First-principles data

[HSE06 at r2SCAN's lattice] wurtzite GaN in P63mc, As on N's site next to B on Ga's site, charge +1, Cs symmetry: mean distance from B to 3 N neighbours (for the defect's B) = 1.568 Å
[DD-PBE0 on HSE06 geometries] w-aluminium nitride, substitutional hafnium impurity at the aluminum site, charge -1, spin 1, about Cs symmetry, nucleus: Al with 4 N at 1.90 to 1.94 Å, 2.9 Å from the atom with the most spin, mean of 2 alike (remark: the ground state is unsure): quadrupole coupling eQVzz/h of ²⁷Al = -3.65 MHz, net spin on the atom (in its Voronoi cell) = 0.159 electrons
[HSE06 on r2SCAN geometries] amorphous InGaZnO4 of low density (5.24 g/cm³), O atom (bonded to 1 In and 2 Ga; 2.22 Å from the defect) at interstitial H (charge +1; as a hydroxyl; nearest metals Ga at 2.4 Å, Ga at 2.6 Å, In at 2.8 Å, In at 3.1 Å and Zn at 3.3 Å) (remark: such values missed their lab check; a learned potential made the glass; includes a lasting rearrangement of the glass): quadrupole coupling C_Q of ¹⁷O = 4.47 MHz
[transition-state theory on rev-vdW-DF2//r2SCAN+rVV10] Ge(111), with one H on each top Ge atom, etch step (*Ge)GeH3 + HF(g) → *GeH + GeH3F(g) (HF breaking the last Ge-Ge back bond), 1.25 nm² cell (remark: r2SCAN+rVV10 missed its lab check on barriers): log10 of the rate of crossing the barrier in s⁻¹ (from the gas at 1 Torr, per free site, 25 °C) = -21.5, log10 of the rate of crossing the barrier in s⁻¹ (from the gas at 1 Torr, per free site, 250 °C) = -11.1, log10 of the rate of crossing the barrier in s⁻¹ (from the gas at 1 Torr, per free site, 600 °C) = -5.6, log10 of the rate constant of crossing the barrier in s⁻¹ (from the adsorbed state, 25 °C) = -14.6
[transition-state theory with Eckart tunneling on r2SCAN-D4//ωB97X-D3(BJ)] gas-phase abstraction Hf(N(CH3)2)3Cp + H → Hf(CH3NCH2)(N(CH3)2)2Cp + H2 (remark: not checked against measurements): log10 of the rate constant in cm³ molecule⁻¹ s⁻¹ (100 °C, high-pressure limit) = -8.8, log10 of the rate constant in cm³ molecule⁻¹ s⁻¹ (200 °C, high-pressure limit) = -8.9, log10 of the rate constant in cm³ molecule⁻¹ s⁻¹ (300 °C, high-pressure limit) = -9.1, log10 of the rate constant in cm³ molecule⁻¹ s⁻¹ (400 °C, high-pressure limit) = -9.3
[r2SCAN+rVV10] Pca2₁ ZrO2 with Zn on 6.25% and Mo on 6.25% of the cation sites, fully relaxed, one Zr28Zn2Mo2O64 SQS, uniform shift-across (SA) switching path through Pbcm, O passing through the cation planes: mean travel of the anions relative to the cations = 0.724 Å, effective charge of an anion over its travel = -1.99 e
[r2SCAN+rVV10 on rev-vdW-DF2 geometries] bare NiAl(110), ordered monolayer of the amine C8H19N (R-NH2 → RNH2*, R = octyl), 4.33 molecules per nm², 1 per cell (remark: not checked against measurements): reaction energy per molecule (from the uncoated surface and the gas, negative if favourable) = -1.37 eV, work function of the uncoated surface = 4.90 eV
[r²SCAN] interstitial H atom near the interface of Al2SiO5 with GaN(0001), a-Al2SiO5 on Ga-face GaN(0001), interface 1, 5.0 Å into the a-Al2SiO5, 1 O neighbours for q = +1, 1 Si for q = -1 (remark: one site in one model; shallow levels aren't counted): stable charge across the gap of GaN = 1 e
[transition-state theory on r2SCAN+rVV10] individual hafnium adatom on the surface of monolayer 1T-SnS2 (remark: this method missed its lab check on barriers; may depend on the cell and k-mesh; the prefactor is assumed, and may be tenfold off): rate per path of hopping in the easiest direction (25 °C) = 0.24 s⁻¹, rate per path of hopping in the easiest direction (100 °C) = 150 s⁻¹, rate per path of hopping in the easiest direction (250 °C) = 250000 s⁻¹, rate per path of hopping in the easiest direction (400 °C) = 1.6e+07 s⁻¹
[r2SCAN ΔSCF on r2SCAN+rVV10 geometries] pristine TiN (100) facet, N atom (in C2H6N; bonded to 2 C, and to Ti of the surface) of the adsorbed product of the step Zr(NMe2)4 → Zr(NMe2)3* + NMe2*, adsorbate coverage of 0.86 per nm² (remark: its lab check passed, but had no case like this; the program warned about the relaxation's electronic state; the product may have lower forms; the hole is probably overscreened in this small cell): core-level N 1s binding energy (from the Fermi level, calibrated to one measured line) = 398.00 eV, core-level N 1s binding-energy shift (relative to the substrate's own line) = 0.78 eV, final-state (screening) part of the N 1s shift (relative to the substrate's own line) = 1.05 eV
[rev-vdW-DF2] AlH(CH3)2 adsorbed on Al-terminated RuAl(100) carrying 2.5 preadsorbed C2H5C5H4 per nm², cell cross-section 1.61 nm^2 (remark: the layer rearranges into a higher form than its reference, and a lower one may exist; the search may have missed a lower arrangement of the layer): shortest bond from adsorbate Al to surface Al = 2.60 Å, shortest bond from adsorbate Al to surface Ru = 2.63 Å, shortest bond from adsorbate C to surface Al = 2.36 Å, shortest bond from adsorbate H to surface Al = 1.74 Å, longest Al-C bond length within the adsorbate = 2.11 Å, Al-H bond length within the adsorbate = 1.75 Å
[GGA-PBEsol] polar orthorhombic (Pca21) ZrO2 with Sn on 6.25% of the cation sites, (111) film at 0% biaxial strain, one quasi-random Zr30Sn2O64 cell, single domain, axis 1 the long one and 3 along the polarization as counted from fluorite (remark: not checked against measurements): elastic constant C11 = 331 GPa, elastic constant C22 = 367 GPa, elastic constant C33 = 355 GPa, elastic constant C23 = 119 GPa, elastic constant C13 = 94 GPa, elastic constant C12 = 130 GPa
[r2SCAN+rVV10] a single Bi adatom on Pt(100) (remark: this method missed its lab check on barriers): hopping diffusion barrier in the easiest direction = 1.067 eV
[PBEsol on rescaled r2SCAN geometries] Ti (titanium) in P63/mmc, freestanding (0001) thin film (t = 3.01 nm), 13-layer slab at 300 K, current in the [11-20] direction (remark: not checked against measurements; functionals differ widely on its moments): ballistic conductance per width = 28.7 G₀/nm, ballistic conductance per cross-sectional area = 0.746 ×10¹⁵ S/m², ratio to the bulk's ballistic conductance per area = 1.14, ratio to the bulk's conductivity (at the same constant relaxation time) = 0.975, share of the ballistic conductance in the majority spin channel = 50 %
[LDA] AbBcBbA BcCaCcB-stacked bilayer WSi2N4 with parallel layer orientation, ε_biaxial = -4%, registry given bottom first, anions in caps (remark: not checked against measurements): interlayer spacing between the facing atomic planes = 3.017 Å, electrostatic potential step (vacuum above minus below) = 82.6 mV, interlayer shear mode of rigid layers = 11.9 cm-1, interlayer breathing mode of rigid layers = 22.2 cm-1, mean electrostatic potential at the upper layer's atoms minus the lower's = 80.0 mV
[RPBE on rescaled r2SCAN geometries] VC in Fm-3m, F trapped at a vacancy of V, F next to 5 V and 10 C, host C displaced off the lattice sites, including the vacancy's formation, F taken from HF with release of H2, removed V referred to the pure element (remark: not checked against measurements; run without spin, though r2SCAN would give the crystal moments): solution energy (without zero-point energy) = 3.59 eV, solution energy (with zero-point energy from r2SCAN) = 3.54 eV